Simulation summary

bixbyite indium oxide, selenium atom occupying an oxygen lattice site (Se_O), net spin 1 μB at charge +1 and 0 μB at charge 0 by DFT-HSE06 (remark: one charge is never the lowest (negative U)) → (1+/0) defect level above the top of the valence band 1.37 eV, donor ionization energy (1+/0) 1.23 eV
rhombohedral yttrium oxyfluoride, cadmium atom occupying an yttrium lattice site (Cd_Y) by DFT-HSE06 (remark: the carriers may be the host's own; a charge may not be stable; the host's gap may be too narrow; not checked against measurements) → (1-/3-) defect level above the top of the valence band 6.17 eV, (1-/3-) defect level below the bottom of the conduction band 0.47 eV
Al2SbAs [P-4m2], interstitial iron atom (Fe_i), an ordered alloy by DD-RSH-CAM (remark: a lower state may be missing; spin-orbit coupling matters here, and is left out; less sure for a partly filled d or f shell; this method missed its lab check) → (2+/1+) defect level above the top of the valence band 0.80 eV, (2+/1+) defect level below the bottom of the conduction band 0.62 eV
4H-SiC [P63mc], Si on C's site next to interstitial F, on the quasi-cubic site of C, net spin 1 μB at charge +2 and 0 μB at charge +1, in a metastable form at charge +1 by DFT-HSE06 (remark: one charge is never the lowest (negative U)) → (2+/1+) defect level above the top of the valence band 0.30 eV, (2+/1+) defect level below the bottom of the conduction band 2.84 eV
α-quartz silica [P3221], aluminum–vacancy complex (Al_Si–V_O), net spin 0 μB at charge +1 and 1 μB at charge 0, in a metastable form at charge 0 by DD-r2SCAN (remark: one charge is never the lowest (negative U)) → (1+/0) defect level above the top of the valence band 7.56 eV, donor ionization energy (1+/0) 3.02 eV
rhombohedral bismuth selenide [R-3m], interstitial phosphorus atom (P_i) by DFT-HSE06 (remark: a lower state may be missing; spin-orbit coupling matters here, and is left out; a charge may not be stable; this method missed its lab check) → (3+/1-) defect level above the top of the valence band 0.75 eV, (3+/1-) defect level below the bottom of the conduction band 0.09 eV
stibnite antimony trisulfide [Pnma], iodine atom occupying a sulfur lattice site (I_S), on the 4c site with 3 Sb neighbours at a mean 2.63 Å by r2SCAN+rVV10 with HSE06 band edges (remark: this method missed its lab check) → (1+/1-) defect level above the top of the valence band 1.37 eV, (1+/1-) defect level below the bottom of the conduction band 0.46 eV
corundum (alumina), gallium–vacancy complex (Ga_Al–V_O), net spin 0 μB at charge +2 and 1 μB at charge +1, in a metastable form at charge +1 by DFT-r2SCAN (remark: one charge is never the lowest (negative U); this method missed its lab check) → (2+/1+) defect level above the top of the valence band 2.62 eV, (2+/1+) defect level below the bottom of the conduction band 4.54 eV